DFT results

## C8H2CdCl2O4 (P21/c)
r²SCAN+rVV10 results
E_hull: 270 meV/atom
crystal binding energy relative to isolated atoms: 5.34 eV atom⁻¹
ρ: 2.67 g cm⁻³

## Fe2Pr2O3Se2 (I4/mmm)
r²SCAN shifted to the HSE06 gap results
ordinary index n_o at 589 nm (E ⊥ c): 2.49
refractive index along the c axis at 589 nm: 2.29

## AgGaGeS4 (AGGS) (I-4)
r²SCAN results
second-order elastic constant C11: 59.4 GPa
second-order elastic constant C12: 21.8 GPa
second-order elastic constant C13: 36.5 GPa
second-order elastic constant C33: 56.5 GPa
second-order elastic constant C44: 27.2 GPa
second-order elastic constant C66: 22.7 GPa

## silver vanadium chloride AgV2Cl8 (C2/m)
r²SCAN+U+rVV10 results
net magnetization: 0.12 T
electron spin polarisation at ε_F: 100 %

## SrRhPuO6 (P-31c)
r²SCAN+U results
E_form: -2.2 eV atom⁻¹

## EuBaI2Br2 (P2/c)
r²SCAN+rVV10 results
occupied I 5p band centre relative to the VBM: -3.37 eV
4p orbital population per Br atom (occupied states): 5.5
occupied Br 4p band centre relative to the VBM: -4.77 eV

## Zr-Ti-Nb compound Zr2TiNb (Fm-3m)
r²SCAN results
interband ε_2 at 0.5 eV: 42
interband ε_2 at 0.75 eV: 56
interband ε_2 at 1 eV: 42
interband ε_2 at 1.25 eV: 25
interband ε_2 at 1.5 eV: 18
interband ε_2 at 2 eV: 12

## Rb2GaNpCl6 (P-1)
r²SCAN+rVV10 results
magnitude of the Np spin magnetic moment with spin-orbit coupling: 3.54 Bohr magnetons
net spin magnetic moment including spin–orbit interaction: 3.88 μB per formula unit

## potassium sodium mercury antimonide K2Na2HgSb2 (R-3m)
r²SCAN+rVV10 results
5p orbital population per Sb atom (occupied states): 4.6
occupied Sb 5p band centre relative to the VBM: -0.97 eV

## CrF3·2H2O (P21/c)
r²SCAN+U+rVV10 shifted to the HSE06 gap results
direct absorption edge (α = 1 μm⁻¹): 6.15 eV
calculated E_onset − E_g: 0.67 eV
direct absorption edge (α = 10 μm⁻¹): 6.98 eV
absorption coefficient at 589 nm from direct transitions: 0.00 per μm
theoretical maximum power conversion efficiency of a 0.5 μm thick solar cell from direct absorption: 0.0 %

## rubidium mercury cadmium antimonide Rb2HgCdSb2 (P-6m2)
r²SCAN+rVV10 results
mean atomic volume: 36 Å3/atom

## nickel cobalt sulfide NiCo8S8 (Fm-3m)
r²SCAN results
orbital-resolved DOS at E_F for Ni 3d (eV⁻¹ per Ni atom): 0.35
orbital-resolved DOS at E_F for Co 3d (eV⁻¹ per Co atom): 0.59
orbital-resolved DOS at E_F for S 3p (eV⁻¹ per S atom): 0.16

## Hf2GeSb3 (P-4m2)
r²SCAN results
5d orbital population per Hf atom (occupied states): 3.2
occupied Hf 5d band center relative to the Fermi level: -2.60 eV
4s orbital population per Ge atom (occupied states): 1.5
occupied Ge 4s band center relative to the Fermi level: -8.71 eV
4p orbital population per Ge atom (occupied states): 2.8
occupied Ge 4p band center relative to the Fermi level: -3.75 eV

## Pd-In-Sn compound Pd5In2Sn (I4/mmm), 119Sn nuclear gamma resonance (NGR) spectrum
r²SCAN results
Sn Mössbauer isomer shift with respect to CaSnO3 or SnO2: 1.60 mm/s
QS(Sn): -0.27 mm/s
electric field gradient V_zz at Sn: 3.28 ×10²¹ V/m²
η of the EFG at Sn: 0.00

## barium manganese gallium germanide BaMnGa2Ge (P4/mmm)
r²SCAN results
real part of the dielectric function at 633 nm: 6.1
ε_2 at 633 nm: 22

## potassium lead bromide K2Pb3Br8 (C2/m)
HSE results
calculated minimum direct band gap: 3.98 eV
bandgap calculated with spin–orbit coupling (SOC): 3.35 eV
calculated smallest direct gap including spin–orbit coupling (SOC): 3.47 eV